We ran HISS on O_i in a-In-Ga-O (In:Ga = 3:1) (at a site where it rests at charge 0 as a peroxide ion, with O bonded to Ga at 2.04 Å, In at 2.14 Å, and O bonded to In at 2.16 Å, In at 2.32 Å, In at 2.40 Å) (remark: a learned potential made the glass; not checked against measurements, and a related check on crystals missed; a single hole may be bound too weakly; one site in one model) and found that its effective U of the defect is -1.13 eV.
When O_i in amorphous In$_2$O$_3$ (at a site where it rests at charge 0 as a peroxide ion, with O bonded to In at 2.13 Å, and O bonded to In at 2.11 Å, In at 2.17 Å) is calculated with DFT-r2SCAN (remark: a learned potential made the glass; not checked against measurements, and a related check on crystals missed; a single hole may be bound too weakly; one site in one model; includes a lasting rearrangement of the glass), the effective U of the defect is -0.39 eV.
We ran HISS on O interstitial defect in a low-density amorphous InGaZnO$_4$ network (4.75 g cm⁻³) (at a site where it rests at charge 0 as a peroxide ion, with O bonded to Ga at 1.89 Å, In at 2.15 Å, and O bonded to Zn at 2.05 Å, In at 2.22 Å) (remark: a learned potential made the glass; not checked against measurements, and a related check on crystals missed; a single hole may be bound too weakly; one site in one model; includes a lasting rearrangement of the glass; a lower form of another sort isn't counted) and found that its effective U of the defect is -1.40 eV.
When a missing O atom near the interface of Al$_2$O$_3$ with 4H-SiC(0001) (0.5 Å into the amorphous Al2O3 from interface 2, the C face, (000-1), of 4H-SiC against Al2O3, at a site bonded to 1 Al + 1 C) is calculated with TASK (remark: one site in one model; includes a wider rearrangement of the stack; the carrier is trapped on other atoms nearby; not converged with the cell's size; the same calculation in HSE06 missed its lab check), the effective correlation energy U for defect charge q = 0 is 1.43 eV and the effective correlation energy U for defect charge q = -1 is -0.29 eV.
We ran HISS on an O vacancy near the interface of amorphous Al2O3 on amorphous SiO2 (1.2 Å into the amorphous Al2O3 from interface 1, at a site bonded to 3 Al) (remark: one site in one model; a nearby site is lower; a lower state of another sort isn't counted; includes a wider rearrangement of the stack; a lower structure may be missing; the same calculation in HSE06 missed its lab check) and found that its effective correlation energy U for defect charge q = +1 is -0.23 eV.
We ran DFT-r2SCAN on O interstitial in 3:1:1 (In:Ga:Zn) amorphous In-Ga-Zn oxide (at a site where it rests at charge 0 as a peroxide ion, with O bonded to Ga at 1.89 Å, In at 2.23 Å, and O bonded to Zn at 2.03 Å, In at 2.24 Å) (remark: a learned potential made the glass; not checked against measurements, and a related check on crystals missed; a single hole may be bound too weakly; one site in one model) and found that its effective U of the defect is -0.91 eV.
We ran HSE06 (relaxed in HSE06) on holes self-trapped as a peroxide in the +2 charge state in amorphous indium gallium oxide (In:Ga atomic ratio 1:5) (on atoms within a few Å of an O site at the top of the valence band, originally bonded to Ga at 1.84 Å, Ga at 1.89 Å, Ga at 1.95 Å) (remark: a learned potential made the glass; not checked against measurements, and a related check on crystals missed; one site in one model) and found that its effective U of the defect is -0.79 eV.
We ran HISS on interstitial O in amorphous In-Ga oxide (In:Ga = 2:1) (at a site where it rests at charge 0 as a peroxide ion, with O bonded to In at 2.10 Å, In at 2.12 Å, and O bonded to In at 2.27 Å, In at 2.33 Å) (remark: a learned potential made the glass; not checked against measurements, and a related check on crystals missed; a single hole may be bound too weakly; one site in one model) and found that its effective U of the defect is -1.09 eV.
We ran DFT-r2SCAN on interstitial O in amorphous In-Zn oxide (In:Zn = 2:1) (at a site where it rests at charge 0 as a peroxide ion, with O bonded to In at 2.11 Å, In at 2.23 Å, and O bonded to Zn at 1.97 Å, In at 2.20 Å) (remark: a learned potential made the glass; not checked against measurements, and a related check on crystals missed; a single hole may be bound too weakly; one site in one model) and found that its effective U of the defect is -0.40 eV.
We ran DFT-r2SCAN on a V_O defect in the vicinity of the polar-face 4H-SiC/nitrided SiO$_2$ interface (5.5 Å into the amorphous SiO2 from interface 1, the Si face, (0001), of 4H-SiC against nitrided SiO2, at a site bonded to 2 Si) (remark: one site in one model; not converged with the cell's size; the same calculation in HSE06 missed its lab check) and found that its effective correlation energy U for defect charge q = +1 is -1.45 eV.
We ran DFT-r2SCAN on near-interfacial V_O in an amorphous Al$_2$O$_3$/InGaZnO$_4$ bilayer, both layers amorphous (2.5 Å into the amorphous InGaZnO4 from interface 2, at a site bonded to 1 Ga + 2 In + 1 Zn) (remark: one site in one model; a nearby site is lower; a lower state of another sort isn't counted; not converged with the cell's size; a lower structure may be missing; the same calculation in HSE06 missed its lab check) and found that its effective correlation energy U for defect charge q = +1 is -1.72 eV.
We ran TASK on an O vacancy near the interface of amorphous HfO2 on amorphous SiO2 (0.3 Å into the amorphous HfO2 from interface 1, at a site bonded to 1 Hf + 1 Si) (remark: one site in one model; a lower structure may be missing; the same calculation in HSE06 missed its lab check) and found that its effective correlation energy U for defect charge q = +1 is -1.88 eV.